crystal & space group & case & method & remark & result \\
\hline
Pb$_{2}$ZrTiO$_{6}$ & R3m & iron-on-titanium substitution & HSE06 & a further charge may be stable; this method missed its lab check & max. stable charge state q 1 e \\
PbTiO$_{3}$ (perovskite) & - & (111) film, -2% epitaxial strain, Cm phase & LDA & not checked against measurements; functionals give different space groups; one mode may be slightly unstable & computed bandgap 1.8 eV \\
lone Ag adatom at a square-microfaceted A step on Pt(111) & - & - & RPBE & - & E(step foot) − E(terrace) -0.478 eV \\
InP & F$\bar{4}$3m & C_P at the P core of the 30° Shockley partial dislocation, Burgers vector 1/6⟨112⟩, line along ⟨110⟩, glide plane (111), core structure: glide set, with its core atoms paired along the line, one defect per 16.7 Å of line & HSE06 on r2SCAN geometries & the same calculation in r2SCAN missed its lab check in Si; includes the potential of a charged line, which depends on the cell & defect–dislocation binding energy at E$_{F}$ = E$_{V}$ + 0.55 eV, positive for attraction 0.40 eV; defect–dislocation binding energy at E$_{F}$ = E$_{V}$ + 1.29 eV, positive for attraction 0.40 eV \\
product complex of the gas-phase ligand exchange WH2Cp2 + BCl3 → WHCp2Cl + BHCl2 & - & singlet state & ωB97X-D3(BJ) & - & boron–hydrogen distance for the bond that the reaction forms 1.19 Å; Mayer bond order (MBO) of the B–H bond created during the reaction 0.96 \\
the reaction Pt(CH3)3(Cp)* → Pt(CH3)2(Cp)* + CH3* on Si-terminated PtSi(011) (axes b < a < c) precovered with 2.5 H per nm² & - & 1.58 nm² cell & harmonic transition-state theory on r2SCAN+rVV10//rev-vdW-DF2 & the same calculation in rev-vdW-DF2 missed its lab check on clean surfaces' barriers; only an estimate, as no saddle converged; may be too fast, as any rise to the separated fragments isn't counted & log10 of the forward rate constant in s⁻¹ at 200 °C 7.7; log10 of the forward rate constant in s⁻¹ at 300 °C 8.6; log10 of the forward rate constant in s⁻¹ at 400 °C 9.3 \\
Ni$_{2}$Si & Pnma & freestanding 0.92-nm-thick (010)-oriented thin film, 5-layer slab at 300 K, current in the [001] direction & r2SCAN & not checked against measurements & Sharvin conductance per unit width 6.85 G₀/nm; specific ballistic conductance G$_{b}$/A 0.574 ×10¹⁵ S/m²; ratio of ballistic conductance per cross-sectional area to that of the bulk 0.950; conductivity ratio σ/σ$_{bulk}$ assuming equal, constant relaxation times 0.654 \\
the aqueous cleavage of the Si-O bond of Si(NH2)(OH)2-OSiH3 (a cluster model of silicon oxynitride) by HF with HCl & - & 3 further explicit waters, etchant at 1 mol/L, its parts already together, associative path & ωB97M-V/C-PCM//B3LYP-D4 & this method missed its lab check & Gibbs free energy change from the separated reactants to the product complex at 25 °C -35.8 kJ/mol \\
single Ga adatom on the Co(0001) surface & - & - & RPBE & the same calculation in r2SCAN+rVV10 missed its lab check on barriers & lowest hopping diffusion barrier 0.041 eV \\
cubic Y$_{2}$O$_{3}$ & Ia$\bar{3}$ & hafnium-on-yttrium substitution adjacent to a nitrogen-on-oxygen substitution, charge 0, on the Y site with 6 O at 2.25 to 2.33 Å, atom: Hf with 1 N at 2.03 Å and 5 O at 2.12 to 2.24 Å, part of the defect & PBEsol ΔSCF on r2SCAN geometries & such values missed their lab check, which had only other elements; the frozen core may make Hf's shifts 10 to 20% too large & Hf 4f core-level shift with respect to Hf_Y in the +1 charge state -0.89 eV \\
gaseous RuCl2Br & - & name: bromodichlororuthenium & binary-encounter-Bethe (BEB) theory on G0W0 levels//ωB97X-D3(BJ) & not checked against measurements & maximum total electron-impact ionization cross section 16.3 Å²; incident electron energy at maximum ionization cross section 69 eV \\
m-ZrO$_{2}$ & - & niobium-on-zirconium substitution adjacent to fluorine at an interstitial site, charge -1, spin 1/2, about C1 symmetry, nucleus: Zr with 7 O at 2.05 to 2.30 Å, 3.38 Å from the atom with the most spin & HSE06 & hardly checked against measurements for such a metal; the isotropic part lacks core polarization & ⁹¹Zr dipolar hyperfine term T (A∥ = a$_{iso}$ + 2T) 0.40 MHz \\
alpha-Ge & - & substitutional tungsten atom, at the measured lattice, charge -1, spin 1/2, about D2d symmetry, nucleus: Ge with 4 Ge at 2.44 to 2.46 Å, 4.01 Å from the atom with the most spin, mean of 8 alike & DD-PBE0 on HSE06 geometries & - & N↑ − N↓ in the atom's Voronoi cell 0.003 electrons \\
RhAl & Pm$\bar{3}$m & vacancy-mediated indium diffusion, replacing rhodium, with a rhodium-site vacancy as its partner & r2SCAN & this method missed its lab check; may not be converged with the cell's size; an upper bound & Q at fixed vacancy concentration 3.22 eV \\
an O vacancy with added 2 H near the interface of SiO2 on relaxed Si0.25Ge0.75(001) & - & 0.0 Å into the amorphous SiO2 from interface 1 & r2SCAN & one site in one model; this method missed its lab check & silicon-hydrogen bond length, charge state 0 1.479 Å; harmonic Si–H stretching wavenumber in charge state 0 2219 cm⁻¹; anharmonic silicon-hydrogen stretching wavenumber, charge 0 2149 cm⁻¹; harmonic Si–D stretching frequency, charge state 0 1597 cm⁻¹; anharmonic fundamental Si–²H stretch wavenumber, charge state 0 1560 cm⁻¹ \\
Ti & P6$_{3}$/mmc & freestanding 1.78-nm-thick (10$\bar{1}$1)-oriented thin film, 16 atomic layers, both surfaces Ti-terminated and cleaved 0.37 Å above the next layer, T = 300 K, transport along [11$\bar{2}$$\bar{3}$] & RPBE on rescaled r2SCAN geometries & not checked against measurements; functionals differ widely on its moments & Sharvin conductance per unit width with E$_{F}$ shifted by -0.2 eV 8.00 G₀/nm; Sharvin conductance per unit width with E$_{F}$ shifted by -0.1 eV 8.52 G₀/nm; Sharvin conductance per unit width with E$_{F}$ shifted by +0.1 eV 9.85 G₀/nm; Sharvin conductance per unit width with E$_{F}$ shifted by +0.2 eV 10.1 G₀/nm \\